First-principles data

Compound	System	Method	Remark	Result
periodic (100) heterostructure of rutile-structured TiO2 and SiO2	single-domain P2/m phase at 0 K, repeating sequence of 5 and 1 cation layers, strain clamped at the stress-free state, undistorted rutile axes	PBEsol	the same calculation in r2SCAN+rVV10 missed its lab check; undoped rutile TiO2 comes out much too soft	εr (E ⊥ layers, between ±1 MV/cm) 67.5; polarization change ΔP⊥ under 1 MV/cm applied normal to the layers 5.88 μC cm⁻²; Wst (1 MV/cm, E ⊥ layers) 2.93 J/cm³
perovskite polymorph of BaTiO3	(001) film at +1% biaxial strain, space group Amm2, pseudocubic axes a ≤ b, single domain at 0 K and fixed strain	LDA	the same calculation in r2SCAN+rVV10 missed its lab check; the cell is polar, so this may be a frozen ferroelectric's response	large-signal out-of-plane permittivity over ±1 MV/cm 159; field-induced polarization perpendicular to the film at 1 MV/cm 14.02 μC cm⁻²; electrostatic energy density stored at 1 MV/cm along the film normal 5.34 J/cm³
anatase-phase TiO2 doped with 3 Ti-site and 1 interstitial Sc per 12-formula-unit cell	minimum-energy configuration among those examined, no residual stress, sp. gr. P1, anatase parent-cell axes (a ≤ b), monodomain at constant strain and 0 K	PBEsol	the same calculation in r2SCAN+rVV10 missed its lab check; seems to include a switch that may be irreversible; the cell is polar, so this may be a frozen ferroelectric's response	b-axis relative permittivity between −1 and +1 MV/cm 108; field-induced polarization at 1 MV/cm along the b axis, for the stiffer field polarity 4.56 μC cm⁻²; ESD at 1 MV/cm along b (stiffer bias polarity) 2.19 J/cm³; induced polarisation along the b axis at 1 MV/cm (softer polarity) 14.30 μC cm⁻²; energy storage density at 1 MV/cm along b, in the softer direction 3.35 J/cm³
perovskite-type SrZrO3 in which calcium replaces 6 of the strontium atoms in 8 formula units	one SQS supercell relaxed to zero stress, P21/m symmetry, apc ≤ bpc ≤ cpc, monodomain, fixed-strain response at T = 0 K	LDA	not checked against measurements	large-signal εr (E ∥ a, ±1 MV/cm) 44.9; ΔPa at E = 1 MV/cm 3.88 μC cm⁻²; ESD at 1 MV/cm along a 1.93 J/cm³
Ruddlesden-Popper Sr3Ti2O7 with 1 Ca for Sr in 2 formula units	stress-free, space group P1, the ideal Ruddlesden-Popper cell's axes a ≤ b, single domain at 0 K and fixed strain	r²SCAN+rVV10 with PBEsol's Born charges and ε∞	this method missed its lab check; the cell is polar, so this may be a frozen ferroelectric's response	large-signal εr (E ∥ a, ±1 MV/cm) 114; P_ind at 1 MV/cm along the less polarizable of +a and −a 9.75 μC cm⁻²; volumetric energy density on charging to 1 MV cm⁻¹ in the dielectrically stiffer sense along a 4.48 J/cm³; polarization change ΔP along a under 1 MV/cm applied in the dielectrically softer sense 10.17 μC cm⁻²; dielectric energy density under 1 MV/cm applied in the more polarizable sense along a 4.73 J/cm³
oxygen-deficient Pb-doped rutile TiO2 (2 Ti-site Pb and 2 O vacancies in 8 f.u.)	energetically preferred among the configurations studied, no residual stress, space group No. 8 (Cm), a ≤ b (ideal rutile host axes), monodomain at 0 K with strain held fixed	PBEsol	the same calculation in r2SCAN+rVV10 missed its lab check; the rutile cell is probably only metastable; the rutile cell is partly reconstructed; the cell is polar, so this may be a frozen ferroelectric's response; undoped rutile TiO2 comes out much too soft	b-axis relative permittivity between −1 and +1 MV/cm 64.0; field-induced polarization at 1 MV/cm along the b axis, for the stiffer field polarity 5.50 μC cm⁻²; ESD at 1 MV/cm along b (stiffer bias polarity) 2.73 J/cm³; induced polarisation along the b axis at 1 MV/cm (softer polarity) 5.66 μC cm⁻²; energy storage density at 1 MV/cm along b, in the softer direction 2.86 J/cm³
TiO2 (anatase, 8 f.u. cell, 1 Hf in place of Ti)	(101)-oriented single-domain P-42m film, biaxial misfit strain um = 0%, crystal axes of parent anatase, 0 K, fixed-strain boundary conditions	LDA	the same calculation in r2SCAN+rVV10 missed its lab check	large-signal out-of-plane permittivity over ±1 MV/cm 54.7; out-of-plane polarization change ΔP⊥ under a field of 1 MV/cm applied in the stiffer sense 4.69 μC cm⁻²; out-of-plane energy storage density at 1 MV/cm (stiffer polarity) 2.31 J/cm³
perovskite-type SrTiO3 in which barium replaces 1 of the strontium atoms in 4 formula units	(001) film at -3% biaxial strain, space group Cmm2, pseudocubic axes a ≤ b, single domain at 0 K and fixed strain	PBEsol	the same calculation in r2SCAN+rVV10 missed its lab check; for one orientation of the dopants; the cell is polar, so this may be a frozen ferroelectric's response; omits the quantum motion that keeps real SrTiO3 non-polar	large-signal out-of-plane permittivity over ±1 MV/cm 36.3; out-of-plane polarization change ΔP⊥ under a field of 1 MV/cm applied in the stiffer sense 3.08 μC cm⁻²; out-of-plane energy storage density at 1 MV/cm (stiffer polarity) 1.54 J/cm³
perovskite SrTiO3:Bi,Li (1 Bi_Sr + 1 Li_Sr per 8 f.u.)	lowest arrangement found, stress-free, space group P4mm, pseudocubic axes a ≤ b ≤ c, single domain at 0 K and fixed strain	r²SCAN+rVV10 with PBEsol's Born charges and ε∞	this method missed its lab check; the cell is polar, so this may be a frozen ferroelectric's response; omits the quantum motion that keeps real SrTiO3 non-polar	b-axis relative permittivity between −1 and +1 MV/cm 91.2; ΔPb from 0 to 1 MV/cm (E ∥ b) 7.99 μC cm⁻²; dielectric energy density at an applied field of 1 MV/cm in the b direction 3.84 J/cm³
anatase TiO2 with 3 Ga for Ti and 3 Ta for Ti in 8 formula units	one quasi-random cell, stress-free, space group P1, the ideal anatase cell's axes a ≤ b, single domain at 0 K and fixed strain	LDA	the same calculation in r2SCAN+rVV10 missed its lab check	b-axis relative permittivity between −1 and +1 MV/cm 38.2; field-induced polarization at 1 MV/cm along the b axis, for the stiffer field polarity 3.21 μC cm⁻²; ESD at 1 MV/cm along b (stiffer bias polarity) 1.59 J/cm³; induced polarisation along the b axis at 1 MV/cm (softer polarity) 3.38 μC cm⁻²; energy storage density at 1 MV/cm along b, in the softer direction 1.69 J/cm³
TiO2 (anatase, 8 f.u. cell, 7 Sn in place of Ti)	one SQS realization, zero-stress geometry, symmetry P-42m, undistorted anatase axes a ≤ b, monodomain at 0 K with strain held fixed	PBEsol	the same calculation in r2SCAN+rVV10 missed its lab check	b-axis relative permittivity between −1 and +1 MV/cm 12.9; ΔPb from 0 to 1 MV/cm (E ∥ b) 1.06 μC cm⁻²; dielectric energy density at an applied field of 1 MV/cm in the b direction 0.53 J/cm³
(Al, Sb) co-doped anatase TiO2 (1 Al_Ti + 1 Sb_Ti in 8 f.u.)	lowest-energy config. found, stress = 0, SG P-42m, ideal anatase axes, a ≤ b, single domain, const. strain, T = 0 K	LDA	the same calculation in r2SCAN+rVV10 missed its lab check	b-axis relative permittivity between −1 and +1 MV/cm 34.6; ΔPb from 0 to 1 MV/cm (E ∥ b) 2.97 μC cm⁻²; dielectric energy density at an applied field of 1 MV/cm in the b direction 1.48 J/cm³